First-principles data

Compound  Case  Method  Remark  Result
low-density amorphous InGaZnO4 (5.24 g/cm³) with one O atom replaced by Cl  in place of an O atom that had two Ga neighbors at 1.81 and 1.86 Å and one Zn neighbor at 2.00 Å  HSE06 (relaxed in HSE06)  a learned potential made the glass; not checked against measurements; one site in one model  incorporation energy of ½Cl2 into the O vacancy (initial charge 0, final charge +1, Fermi energy at the CBM, negative if exothermic) -1.69 eV; incorporation energy of ½Cl2 into the O vacancy (initial charge +2, final charge +1, Fermi energy at the CBM, negative if exothermic) -2.99 eV
F-doped amorphous Ga-Zn-O (one F_O, Ga:Zn = 5:1)  O site originally coordinated by three Ga atoms at 1.83, 1.86 and 1.93 Å  r²SCAN  a learned potential made the glass; not checked against measurements; one site in one model  incorporation energy of ½F2 into the O vacancy (initial charge 0, final charge +1, Fermi energy at the CBM, negative if exothermic) -3.83 eV; incorporation energy of ½F2 into the O vacancy (initial charge +2, final charge +1, Fermi energy at the CBM, negative if exothermic) -5.55 eV
N on O's site in amorphous In-Zn oxide (In:Zn = 1:1)  mean over sites  DD-PBE0  a learned potential made the glass; not checked against measurements, and a related check on crystals missed  incorporation energy of ½N2 into the O vacancy (initial charge 0, final charge -1, Fermi energy at the CBM, negative if exothermic) 0.75 eV; incorporation energy of ½N2 into the O vacancy (initial charge +2, final charge -1, Fermi energy at the CBM, negative if exothermic) 0.51 eV
F-doped amorphous Ga-Zn-O (one F_O, Ga:Zn = 1:2)  O site originally coordinated by Ga (1.85 Å) and three Zn (1.97, 2.02 and 2.12 Å)  r²SCAN  a learned potential made the glass; not checked against measurements; one site in one model  incorporation energy of ½F2 into the O vacancy (initial charge 0, final charge +1, Fermi energy at the CBM, negative if exothermic) -4.75 eV; incorporation energy of ½F2 into the O vacancy (initial charge +2, final charge +1, Fermi energy at the CBM, negative if exothermic) -4.75 eV